[HSE06 hybrid DFT] W replacing Ga, plus added H, near the interface of an amorphous Al2O3 layer on amorphous InGa3Zn2O8, 0.6 angstroms inside the InGa3Zn2O8 (amorphous) from interface 1 (remark: one site in one model; one charge is only metastable; the glass itself may hold the carrier; this method missed its lab check): E_t − E_v (+2/+1), a-InGa3Zn2O8 = 3.39 eV